MgGe3P2 (space group I-4m2, no. 119) / r2SCAN / shear modulus μ: 39 GPa / Young's modulus E: 100 GPa
Sc3AlB (space group Pm-3m, no. 221) / r2SCAN / shear modulus μ: 59 GPa / Young's modulus E: 144 GPa
RhIrSe3 (space group R-3) / r2SCAN+rVV10 / shear modulus μ: 70 GPa / Young's modulus E: 181 GPa
vanadium difluoride (VF2) (space group Pbca, no. 61) / r2SCAN / shear modulus μ: 36 GPa / Young's modulus E: 97 GPa
α-sodium trioxovanadate(V) (space group C2/c, no. 15) / r2SCAN+rVV10 / shear modulus μ: 21 GPa / Young's modulus E: 53 GPa
YRhC (space group P42/mmc, no. 131) / r2SCAN / shear modulus μ: 60 GPa / Young's modulus E: 157 GPa
Cu3ZnGa2 (space group R3m, no. 160) / r2SCAN / shear modulus μ: 30 GPa / Young's modulus E: 82 GPa
ZrPd2Be3 (space group P6/mmm, no. 191) / r2SCAN+rVV10 / shear modulus μ: 64 GPa / Young's modulus E: 169 GPa
RuAs4 (space group P-1) / r2SCAN / shear modulus μ: 80 GPa / Young's modulus E: 195 GPa
TiNb2V2O6 (space group Cmcm, no. 63) / r2SCAN+U / shear modulus μ: 133 GPa / Young's modulus E: 327 GPa
HfTi2 (space group P6/mmm, no. 191) / r2SCAN / shear modulus μ: 65 GPa / Young's modulus E: 161 GPa
Sr7LaBi6Br2 (space group P4/mmm, no. 123) / r2SCAN+rVV10 / shear modulus μ: 13 GPa / Young's modulus E: 35 GPa
BaWSiN4 (space group P63, no. 173) / r2SCAN / shear modulus μ: 49 GPa / Young's modulus E: 123 GPa
InSnS2 (space group P4/mmm) / r2SCAN / shear modulus μ: 24 GPa / Young's modulus E: 64 GPa
lead(II) selenite (PbSeO3) (space group P41, no. 76) / r2SCAN / shear modulus μ: 15 GPa / Young's modulus E: 40 GPa
VWTc2 (space group Fm-3m, no. 225) / PBEsol / shear modulus μ: 135 GPa / Young's modulus E: 352 GPa
MnTiN2 (space group P2/c, no. 13) / r2SCAN / shear modulus μ: 99 GPa / Young's modulus E: 253 GPa
B2 FeCo (space group Pm-3m) / r2SCAN / shear modulus μ: 118 GPa / Young's modulus E: 297 GPa
Sc3HfTe4 (space group P-3m1, no. 164) / r2SCAN / shear modulus μ: 34 GPa / Young's modulus E: 88 GPa
As2Te2S (space group R-3m, no. 166) / r2SCAN+rVV10 / shear modulus μ: 23 GPa / Young's modulus E: 58 GPa
GaGeSe (space group P63mc, no. 186) / r2SCAN+D4 / shear modulus μ: 23 GPa / Young's modulus E: 56 GPa
MgMnB4 (space group Pbam, no. 55) / r2SCAN / shear modulus μ: 169 GPa / Young's modulus E: 392 GPa
Al2Ti2TaNbO12 (space group Cm, no. 8) / r2SCAN / shear modulus μ: 113 GPa / Young's modulus E: 287 GPa
Al2MoO6 (space group P42/mnm, no. 136) / r2SCAN / shear modulus μ: 136 GPa / Young's modulus E: 341 GPa